DFT results

crystal; case; method; remark; result
Hf(NMe2)4 adsorbed on amorphous Ta2O5 with 4.7 OH per nm²; coverage 0.79 × 10¹⁴ cm⁻², molecular state; rev-vdW-DF2//r2SCAN+rVV10; "not checked against measurements; one small patch, and a learned potential made the glass; the surface is metastable, as it has a lower form; at best metastable, as a reacted form is lower in r2SCAN+rVV10"; Ead (negative values indicate attraction to the surface) -1.81 eV
acetylacetone (enol) adsorbed on Si(111), with one OH on each top Si atom; coverage 0.87 × 10¹⁴ cm⁻², molecular state; rev-vdW-DF2//r2SCAN+rVV10; "not checked against measurements; an idealized termination"; Ead (negative values indicate attraction to the surface) -0.76 eV
AlMe2(OiPr) adsorbed on aminated monoclinic HfO2(001), with 3.8 bridging NH2 and 3.8 bridging OH per nm²; coverage 0.95 per nm², intact; r2SCAN+rVV10; "not checked against measurements; counts from the monomer, though the vapour can be largely dimers; the surface is metastable, as it has a lower form"; Ead (negative values indicate attraction to the surface) -2.46 eV
Al(acac)(CH3)2 on the Rh(100) surface; acac: acetylacetonate; optB88-vdW//rev-vdW-DF2; the same calculation in rev-vdW-DF2 missed its lab check; "adsorption energy, with more negative values meaning stronger binding -2.40 eV; formation energy referenced to solid Al and gas-phase CH4, H2O and H2 1.91 eV"